Crystal & Case & Method & Remark & ¹⁷O C_Q [MHz] \\
\hline
a-InGaZnO4 at a low density of 5.53 g/cm³ & O atom (bonded to 3 In and 1 Ga; 3.41 Å from the defect) at an O vacancy holding two H (charge +2; as one H on metal and a hydroxyl; the missing O was bonded to 1 In, 1 Ga and 1 Zn; nearest metals Zn at 1.9 Å, In at 2.1 Å, Ga at 2.7 Å, Zn at 3.4 Å and Zn at 3.4 Å) & LAK on r²SCAN geometries & such values missed their lab check; a learned potential made the glass & 1.79 \\